Y₃PdHg₂ in No. 164 by PET-OMAD-S (machine-learned potential) → lowest ω_opt(Γ) (< 0 if imaginary) 42.26 cm⁻¹
ZnPbSn₂P₃Sb in No. 1, +1% biaxial strain in (100), no Poisson relaxation by PBEsol → lowest ω_opt(Γ) (< 0 if imaginary) 50.46 cm⁻¹
ordered In₀.₂₅Al₀.₇₅Sb₀.₇₅As₀.₂₅ in No. 156 by BEEF-vdW → lowest ω_opt(Γ) (< 0 if imaginary) 32.33 cm⁻¹
ordered GaP₀.₆Sb₀.₄ in No. 119 by PBEsol → lowest ω_opt(Γ) (< 0 if imaginary) 42.49 cm⁻¹, average κ_L at 300 K 14.23 W m-1 K-1, in-plane (⊥ c) lattice thermal conductivity at 300 K 17.09 W m-1 K-1, isotropic average of the lattice thermal conductivity tensor at 300 K in the absence of isotopic disorder 14.52 W m-1 K-1